Simulation summary

formula  case  method  remark  energy of mixing from YCBr and YCI as such sheets [meV/atom]
ordered YCI$_{0.5}$Br$_{0.5}$  nanosheet  rSCAN  doubtful: it includes the strain energy of another functional's geometry  -0.167
Y4C4I3Br  sheet  DFT-PBE  -  1.182